Compound & Symmetry & Case & Method & Remark & Result \\
\hline
magnesium monoxide & P4$_{2}$/mnm & neutral missing Mg atom (v$_\text{Mg}$), 32-atom simulation cell & LDA & - & total spin magnetic moment of the cell 2 μ_B; maximum spin magnetic moment on a single atom 0.339 μ_B \\
Sn$_{3}$Ge$_{2}$SiN$_{8}$ & Pm & C atom occupying a N lattice site (C$_\text{N}$) (site 8 of 8), C doping level: 12.5% & mBJ & - & total spin magnetic moment of the cell 1 μ_B; maximum spin magnetic moment on a single atom 0.401 μ_B \\
Sc$_{3}$Y$_{2}$N$_{5}$ & C2/m & neutral missing Sc atom (v$_\text{Sc}$) (site 1 of 2), 30-atom simulation cell & PBEsol & doubtful: the moment doesn't fit the electron count, so bands are partly filled on this k-mesh & total spin magnetic moment of the cell 0.825 μ_B; maximum spin magnetic moment on a single atom 0.237 μ_B \\
TiNbCo4 & F-43m & neutral Nb-on-Co antisite, 24-atom cell & PBE & doubtful & total spin magnetic moment of the cell 0.008 μ_B; DOS spin polarization near E$_{F}$ -4.71 % \\
Ge$_{3}$Si$_{3}$N$_{8}$ & P-6 & Ga atom occupying a Ge lattice site (Ga$_\text{Ge}$), substituted fraction x = 1/6 & PBEsol & doubtful & total spin magnetic moment of the cell 0.455 μ_B; maximum spin magnetic moment on a single atom 0.093 μ_B \\
orthorhombic MgGeN2 & Pna21 & C substituting for N (site 2 of 2), 12.5% C & PBEsol & - & total spin magnetic moment of the cell 1 μ_B; maximum spin magnetic moment on a single atom 0.541 μ_B \\
Ti$_{3}$HfO$_{8}$ & C222 & N atom occupying an O lattice site (N$_\text{O}$) (site 1 of 3), substituted fraction x = 1/24 & PBE+U & - & total spin magnetic moment of the cell 1 μ_B; maximum spin magnetic moment on a single atom 0.658 μ_B \\
Sn$_{3}$Si$_{5}$ & P-43m & neutral missing Si atom (v$_\text{Si}$) (next to 4 Si), 32-atom simulation cell & PBEsol & doubtful: the moment doesn't fit the electron count, so bands are partly filled on this k-mesh & total spin magnetic moment of the cell 0.578 μ_B; maximum spin magnetic moment on a single atom 0.017 μ_B \\
Ge$_{5}$Si & P3m1 & P atom occupying a Si lattice site (P$_\text{Si}$) (site 2 of 2), substituted fraction x = 1/6 & PBEsol & doubtful & total spin magnetic moment of the cell 0.359 μ_B; maximum spin magnetic moment on a single atom 0.026 μ_B \\
RbMo3Te3 & P63/m & Ba substituting for Rb, 1 in 4 & PBEsol & doubtful & total spin magnetic moment of the cell 0.900 μ_B \\
alpha-caesium chloride & - & neutral missing Cs atom (v$_\text{Cs}$), 32-atom simulation cell & PBE & doubtful: the moment doesn't fit the electron count, so bands are partly filled on this k-mesh & total spin magnetic moment of the cell 0.834 μ_B; maximum spin magnetic moment on a single atom 0.064 μ_B \\
indium mononitride & - & C atom occupying a N lattice site (C$_\text{N}$), C doping level: 25% & r2SCAN & doubtful & total spin magnetic moment of the cell 0.333 μ_B; maximum spin magnetic moment on a single atom 0.163 μ_B \\